Computed values

ordered In$_{0.5}$Al$_{0.5}$O (R$\bar{3}$m, no. 166) was studied in r2SCAN, where its interband ε$_{2}$ at 0.5 eV equals 10, its interband ε$_{2}$ at 0.75 eV equals 7.4, its interband ε$_{2}$ at 1 eV equals 6.2, its interband ε$_{2}$ at 1.25 eV equals 5.7, its interband ε$_{2}$ at 1.5 eV equals 5.7 and its interband ε$_{2}$ at 2 eV equals 6.5. Within r2SCAN+U, MnO(SO4) (C2/c) is found to have an average electron effective mass of 15.00 m_0.